At the ωB97M-V//r²SCAN+rVV10 level, the reaction Hf(NMe2)4 → Hf(NMe2)3* + NMe2* (Hf(NMe2)4 = tetrakis(dimethylamido)hafnium) at a full inhibitor layer of butanethiol (bound by BuSH → C4H9S* + H*; 0.8 per nm²) on bare amorphous HfO2 substrate (A = 1.19 nm² per cell) (remark: not checked against measurements; one patch of a glass that a learned potential made) shows a reaction energy to the adsorbed products, relative to the separated reactants of -2.62 eV.

At the transition-state theory on rev-vdW-DF2//r²SCAN+rVV10 level, trichloro(cyclopentadienyl)hafnium adsorbed on a full inhibitor layer of acetic acid (bound by AcOH → C2H3O2* + ½ H2; 6.7 per nm²) on clean Cu(111) (1.48 nm² periodic slab, gas held at 10 Pa) (remark: not checked against measurements; with estimated vibrations) shows a lg θeq for molecular adsorption at 250 °C, with no reactions considered of -11.2.